Crystal  Symmetry  System  Method  Result
Pb2MgS2Se  P3m1  -  PET-MAD-S 1.6 (machine-learned potential)  Hill shear modulus 29.07 GPa; Hill-averaged Young's modulus 74.74 GPa; elastic stiffness coefficient c$_{11}$ 88.57 GPa; elastic stiffness coefficient c$_{12}$ 37.78 GPa; elastic stiffness coefficient c$_{13}$ 43.85 GPa; elastic stiffness coefficient c$_{33}$ 95.99 GPa
Ge$_4$Ru$_3$Si  P3m1  -2.25% biaxial strain in the (0001) plane  GGA-PBEsol  electronic DOS in a window of about ±0.2 eV centered on the Fermi energy 0.706 states/eV per atom; ΔE vs. the undeformed cell 8.493 meV/atom; average in-plane stress (σ$_{xx}$ + σ$_{yy}$)/2 (tensile > 0) -3.320 GPa